DFT results

formula, space group, system, theory, remark, result
La4CoRh5Sn4, Pm, -, HSE06, -, computed Eg 0.00 eV
HfVPt2Se8, P2/m, spins alternating (010) planes, r2SCAN+D3(BJ), -, spin polarization around the Fermi energy 2.93 %
Fe5Co2Sn, I4/mmm, -, MACE-MPA-0 (machine-learned potential), doubtful: it relaxed to a cell whose proportions differ from the given one's by over 8%, bulk elastic modulus 147 GPa
Nb7Co6 μ phase, -, -, HSE06, -, volume per atom 13.9 Å3/atom